DFT results

amorphous Ga-Zn-O with Ga:Zn = 1:2, O atom (neighbours Ga at 1.87 Å (which has 3 O), Zn at 1.94 Å (5 O), Zn at 2.02 Å (4 O), Zn at 2.32 Å (4 O); 2.11 Å from the defect) at an O vacancy holding one H (charge 0; as H on metal; the missing O was bonded to 1 Ga and 2 Zn; nearest metals Zn at 1.4 Å, Zn at 2.0 Å, Ga at 2.6 Å, Ga at 3.2 Å and Zn at 3.5 Å) by r2SCAN meta-GGA (remark: not checked against measurements; a learned potential made the glass; this form is never the stable one in HSE06) -> oxygen-17 isotropic hyperfine coupling (HFC) -26.1 MHz, ¹⁷O HFC tensor principal value of least magnitude -12.8 MHz, intermediate-magnitude ¹⁷O A-tensor principal component -13.1 MHz, largest-magnitude principal value of the ¹⁷O hyperfine tensor -52.3 MHz
rutile-type TiO₂, (101) epi layer, fully strained to MoO₂, sp. gr. P1 by DFT (PBEsol) (remark: not checked against measurements) -> total-energy difference (strained minus stress-free cell) 83.5 meV per formula unit, average in-plane stress (tensile positive) 9.2 GPa, imposed in-plane lattice strain via the basal cell edge (+ = tensile) 5.49 %, in-plane misfit strain from the c lattice constant (tensile positive) -5.65 %
the reaction CHCNC* → CHC* + CN* on Al/Ir-terminated IrAl(110) by rev-vdW-DF2 (remark: this method missed its lab check) -> transition-state energy relative to the adsorbed reactant 0.30 eV
the transition state of the gas-phase insertion WOF4 + SiCl2 → WO(SiCl2F)F3, singlet path by ωB97X-D3(BJ) -> breaking tungsten–fluorine bond distance 2.00 Å, order of the breaking tungsten-fluorine bond from Mayer analysis 0.61, forming W–Si bond length 2.74 Å, Mayer's bond order for the nascent tungsten-silicon bond 0.42, forming Si–F bond length 2.13 Å, Mayer's bond order for the nascent silicon-fluorine bond 0.33
Ru(0001) with one fcc-bound H atom per top-layer Ru atom, C atom (in C5H9N2, which has no bond to the surface; bonded to H, C and N; one of 2 alike) of reacted 1,3-dimethylimidazol-2-ylidene (turned into C5H9N2 (with H from the slab, with no bond to the surface)), surface coverage 0.99 nm⁻² by RPBE ΔSCF on r²SCAN+rVV10 geometries (remark: its lab check passed, but had no case like this; other products may be lower; the hole is probably overscreened in this small cell; a charge-transfer final state, so the main line may lie higher) -> BE(C 1s) relative to the Fermi edge with single-line experimental calibration 286.36 eV
N₂O on an initially clean (010) face of NiSi, orthorhombic Pnma cell, shortest axis b, undissociated, 0.89 molecules/nm² by r²SCAN+rVV10 (remark: the thin slab distorts; the surface is metastable, as it has a lower form; at best metastable, as a reacted form is lower in r2SCAN+rVV10; a bond of the surface opens) -> adsorption-induced deformation energy of the surface 0.62 eV, deformation energy of the adsorbate 4.73 eV, interaction energy (E_int) of the distorted fragments, adsorbate and surface -7.14 eV, nonlocal dispersion component of E_ads -0.26 eV, change in zero-point vibrational energy on adsorption -0.02 eV, highest harmonic wavenumber of the adsorbate 1051 cm-1
missing O atom near the interface of amorphous Al₂O₃ with amorphous SiO₂, 4-coordinated site (all Al) in amorphous Al₂O₃, 5.2 Å away from interface 1 by r2SCAN meta-GGA (remark: one site in one model; a metastable level in HSE06; includes a wider rearrangement of the stack; not converged with the cell's size; the same calculation in HSE06 missed its lab check) -> Et − Ev (+1/0), a-Al₂O₃ 3.14 eV
the reaction CH3CCHCCH2* → CH2CCHCCH2* + H* on Al-terminated RuAl(100) by r²SCAN+rVV10//rev-vdW-DF2 (remark: not checked against measurements) -> ΔrE for separately adsorbed species 0.82 eV
monoclinic HfO2 in P21/c, S on O's site next to interstitial H, charge -1, at a 3-fold site of O, C1 symmetry by r2SCAN meta-GGA -> defect bond length d_H-Hf (shortest) 1.913 Å, net integrated spin magnetization 0 Bohr magnetons
near-interfacial O_i defect in an a-Al₂O₃/a-InGaZn₄O₇ stack, within amorphous InGaZn₄O₇ at 0.6 Å from interface 2, bonding changes from 1 In + 1 O + 1 Zn at charge 0 to 1 Al + 2 In + 1 Zn at charge -2 by HSE06 hybrid DFT (remark: one site in one model; not converged with the cell's size; this method missed its lab check) -> effective U for charge state -1 -0.42 eV
amorphous mixed oxide of indium, gallium and zinc in the atomic proportions 4:2:3, O atom (bonded to 2 In and 1 Zn; 3.11 Å from the defect) at an O vacancy holding two H (charge 0; as two H on metals; the missing O was bonded to 4 In; nearest metals In at 2.1 Å, In at 2.2 Å, In at 2.6 Å, In at 2.6 Å and In at 3.3 Å) by HSE06 on r²SCAN geometries (remark: such values missed their lab check; a learned potential made the glass) -> ¹⁷O C_Q 5.92 MHz
INT2 for Si–N cleavage by HF in the SiCN cluster model Si(NH₂)₃-NHSi(CH₃)₃ in aqueous solution, 3 further explicit waters, etchant at 1 mol/L, associative path; at this point: adduct by B3LYP-D4/C-PCM -> length of the Si–N bond to the leaving group 1.849 Å, d(Si–F) of the new bond 1.703 Å, angle of the new bond relative to the bond to the leaving group 90 °
silicon (001)-2x1 passivated with hydrogen except at the sites involved, reaction GeH3Cl(g) → GeH3* + Cl* (dissociative adsorption) at the two atoms of one dimer (bare Si and bare Si), simulation box cross-sectional area: 2.36 nm2 by HSE06-D3(BJ)//r²SCAN+rVV10 (remark: not checked against measurements) -> E(pre-reaction complex) − E(surface) − E(gas-phase reactant) -0.66 eV, reaction energy ΔE (separated reactants → product) -2.97 eV
zincite (ZnO), Zn vacancy defect (VZn), charge -1, spin 1/2, about Cs symmetry, nucleus: Zn with 4 O at 1.89 to 2.02 Å, 5.18 Å from the atom with the most spin, mean of 2 alike by DD-PBE0 on HSE06 geometries -> ⁶⁷Zn quadrupolar coupling constant CQ -17.2 MHz, integrated spin magnetization in the atom's Voronoi volume 0.001 electrons
Cu4Al in P213 by RPBE//rev-vdW-DF2 -> formation energy -0.12 eV atom⁻¹
single gas-phase pair of neutral B and Au atoms, lowest state found, E(AB) − E(A) − E(B) by scalar-relativistic Hartree-Fock (remark: not checked against measurements) -> V(r = 0.5 Å) 633.7 eV, V(r = 0.6 Å) 362.8 eV, V(r = 0.7 Å) 214.1 eV, V(r = 0.8 Å) 125.0 eV, V(r = 0.9 Å) 73.76 eV, V(r = 1 Å) 43.99 eV
amorphous mixed oxide of indium, gallium and zinc in the atomic proportions 5:1:3, O atom (bonded to 2 In and 1 Zn; to 1 In and 2 Zn without the defect; 2.67 Å from the defect) at interstitial H (charge -1; as H on metal; nearest metals Zn at 1.7 Å, In at 1.9 Å, In at 2.9 Å, Zn at 3.1 Å and In at 3.5 Å) by HSE06 on r²SCAN geometries (remark: such values missed their lab check; a learned potential made the glass; usually not the lowest form at this charge; includes a lasting rearrangement of the glass) -> ¹⁷O C_Q 4.79 MHz
breakdown of Mo(PF₃)₆ already adsorbed on molybdenum (110) into Mo(PF₃)₅* and PF₃* by optB88-vdW//rev-vdW-DF2 (remark: the same calculation in rev-vdW-DF2 missed its lab check; only an estimate, as no saddle converged; a reactant or product has no intact minimum; further bonds break past the saddle) -> transition-state energy relative to the adsorbed reactant 0.95 eV, Ea,app (from the gas-phase reactant) 0.30 eV
gas-phase reaction between MoO₂Br₂ and H₂ yielding the addition product MoH(O)(OH)Br₂ by ωB97M-V//ωB97X-D3(BJ) -> κ_Eckart (highest TS, 100 °C) 22, κ_Eckart (highest TS, 200 °C) 4.6, κ_Eckart (highest TS, 300 °C) 2.6, κ_Eckart (highest TS, 400 °C) 1.9
[Fe(C₃H₄N₂)₂(H₂O)₄]3+ cation in aqueous media, octahedral, sextet, ligand bound by 2 ring N, protonated at ring N ×2; ligand, in any protonation state: pyrazole by ωB97M-V/SMD//B3LYP-D4 with no outer waters -> E_HOMO -10.280 eV, LUMO energy level (E_LUMO, potentially a diffuse state) -2.537 eV, ΔG_solv (implicit solvent) -1668.6 kJ/mol, magnitude of the dipole moment with the center of mass as origin 14.78 D
amorphous Si₃N₄ with 4.3 NH₂ and 4.3 NH per 100 Å² of surface, inhibitor layer of HCOOH (bound by HCOOH + NH2* → CHO2* + NH3), 1.16 nm² of surface per supercell by HSE06-D3(BJ)//r²SCAN+rVV10 (remark: r2SCAN+rVV10 missed its lab check on layers' densities and losses; one patch of a glass that a learned potential made; the slab has a lower form) -> saturation coverage θ_sat (filled until no sites remain or further molecules gain over 0.6 eV less than the first) 4.3 molecules per nm²
an isolated pair of neutral Ga and Sr atoms, lowest electronic state found, spin-unrestricted by scalar-relativistic r²SCAN -> expectation value of the S² operator with the atoms 0.6 Å apart 3.77, expectation value of the S² operator with the atoms 0.7 Å apart 3.77, expectation value of the S² operator with the atoms 0.8 Å apart 3.77, expectation value of the S² operator with the atoms 0.9 Å apart 0.77, expectation value of the S² operator with the atoms 1 Å apart 0.76, expectation value of the S² operator with the atoms 1.1 Å apart 0.76
gaseous RuCpMe(CO), name: carbonyl(cyclopentadienyl)(methyl)ruthenium by ωB97X-D3(BJ) -> ZPE 3.520 eV
gaseous TeO, name: tellurium monoxide by binary-encounter-Bethe (BEB) theory on Hartree-Fock orbitals with an ωB97M-V threshold (remark: not checked against measurements) -> total ionisation cross section σ_ion for 10 eV electrons 0.127 Å², total ionisation cross section σ_ion for 12 eV electrons 0.623 Å², total ionisation cross section σ_ion for 15 eV electrons 1.51 Å², total ionisation cross section σ_ion for 20 eV electrons 2.88 Å², total ionisation cross section σ_ion for 30 eV electrons 4.65 Å², total ionisation cross section σ_ion for 50 eV electrons 5.91 Å²
silicon-rich hydrogenated amorphous silicon nitride (SiN:H) with 13% H (modelled as Si52N56H16), reaction Si-N + NH3 → Si-NH2 + H-N of one molecule with one Si-N bond, at one 1.75 Å bond picked as typical, with the attacked Si bonded to 4 N, and the leaving N to 3 Si at angles of 118° and 127° to the bond by PBE0-D3(BJ) on r²SCAN+rVV10 geometries (remark: not checked against measurements; the glass is a bond-switching model) -> relative energy ΔE of the reactant complex (free gas + empty glass = 0) -0.62 eV
dissociation step *CHC → *CH + *C on the (211) facet of Ir by r²SCAN+rVV10//rev-vdW-DF2 (remark: the same calculation in rev-vdW-DF2 missed its lab check) -> transition-state energy relative to the adsorbed reactant 1.33 eV
single gas-phase pair of neutral He and Y atoms, lowest state found, E(AB) − E(A) − E(B) by scalar-relativistic Hartree-Fock (remark: not checked against measurements) -> V(r = 3.5 Å) 0.078 eV
Al impurity at the Σ5 (210)[001] symmetric tilt grain boundary in face-centered cubic Rh, one impurity atom per 0.81 nm² by r2SCAN meta-GGA (remark: this method missed its lab check) -> energy change on moving the solute from a substitutional site in bulk Rh to the most stable segregation site -0.28 eV
cleavage of the AlCl–Br bond in gas-phase AlClBr by ωB97M-V//ωB97X-D3(BJ) (remark: not checked against measurements) -> energy required to break the bond at T = 0 K 2.10 eV
amorphous In-Ga-Zn oxide (In:Ga:Zn = 1:3:6), Zn atom (bonded to 4 O at 1.93 to 2.06 Å), defect-free, quenched sample 3 by r²SCAN with semicore states (remark: such values missed their lab check; a learned potential made the glass) -> nuclear quadrupole coupling constant C_Q of ⁶⁷Zn 28.6 MHz
overlayer of HfO₂ on (001)-oriented InAs terminated by indium atoms, mean line of the regular In atoms inside the InAs in a stack by PBEsol on HSE06 geometries (remark: one small model of the interface) -> std. dev. over atoms of the initial-state In 3d BE shift 0.08 eV
dissociative electron attachment to gas-phase CF₃SF₅ yielding F⁻ and SF₅CF₂, parent molecule: trifluoromethylsulfur pentafluoride by ωB97M-V//ωB97X-D3(BJ) (remark: not checked against measurements) -> 0 K thermochemical threshold energy 1.93 eV